compound & symmetry & case & method & result \\
\hline
cubic CaSrSi & F$\bar{4}$3m, #216 & - & DFT-PBEsol & lowest optical phonon at the zone centre (negative if imaginary) 155.6 cm⁻¹; mean lattice thermal conductivity at 300 K 4.948 W/(m K); mean lattice thermal conductivity at 300 K with a single isotope of each element 4.977 W/(m K) \\
monoclinic ScSbSe$_3$ & P2$_1$/m, #11 & - & DFT (LDA) & lowest optical phonon at the zone centre (negative if imaginary) 54.30 cm⁻¹ \\
rhombohedral BaB$_2$HfO$_6$ & R$\bar{3}$, #148 & -1% axial strain in the [11$\bar{2}$0] direction & DFT-HSE06 & lowest optical phonon at the zone centre (negative if imaginary) 82.07 cm⁻¹ \\
rhombohedral Ga$_5$N$_2$As$_2$Sb & R3m, #160 & ε$_{biax}$ = -1% in the (0001) plane & DFT-r2SCAN & lowest optical phonon at the zone centre (negative if imaginary) 38.06 cm⁻¹ \\
monoclinic NaAlSe$_2$ & C2, #5 & uniaxial [010] strain of +2.4%, laterally clamped & DFT-PBEsol & lowest optical phonon at the zone centre (negative if imaginary) 48.31 cm⁻¹; mean electronic relative permittivity 2.986; long-wavelength refractive index (mean over directions) 1.728 \\
tetragonal ZnIn$_2$Se$_4$ & P$\bar{4}$2m, #111 & ε$_{biax}$ = +1% in the (001) plane & DFT-HSE06 & lowest optical phonon at the zone centre (negative if imaginary) 58.01 cm⁻¹ \\
tetragonal InP & P4$_2$/mnm, #136 & - & DFT-HSE06 & lowest optical phonon at the zone centre (negative if imaginary) 26.03 cm⁻¹ \\
trigonal In$_2$GaN$_3$ & P$\bar{3}$m1, #164 & at 5 GPa & DFT-r2SCAN & lowest optical phonon at the zone centre (negative if imaginary) 110.3 cm⁻¹; mean lattice thermal conductivity at 300 K 6.981 W/(m K); lattice thermal conductivity across the c axis at 300 K 6.647 W/(m K); lattice thermal conductivity along the c axis at 300 K 7.649 W/(m K); mean lattice thermal conductivity at 300 K with a single isotope of each element 6.995 W/(m K) \\
CrMn2Ni & P4/mmm & +1.5% uniaxial strain along [100] & PET-OMat-S (machine-learned potential) & lowest optical phonon at the zone centre (negative if imaginary) 162.3 cm⁻¹ \\
orthorhombic InGa$_2$AlAs$_4$ & Pmm2, #25 & ε$_{biax}$ = +1.6% in the (001) plane & DFT-r2SCAN & lowest optical phonon at the zone centre (negative if imaginary) 58.15 cm⁻¹ \\
V7Cr & I4/mmm & - & PET-OMat-S (machine-learned potential) & lowest optical phonon at the zone centre (negative if imaginary) 131.4 cm⁻¹ \\
hexagonal Zr$_3$Cu$_4$Ga$_2$ & P$\bar{6}$2m, #189 & - & DFT-PBEsol & lowest optical phonon at the zone centre (negative if imaginary) 96.79 cm⁻¹; resistivity from phonons at 300 K (in the basal plane) 74.11 μΩ cm; resistivity from phonons at 300 K (along c) 37.94 μΩ cm; electron-phonon coupling constant λ 0.396; electrons' mean free path at 300 K 4.611 nm \\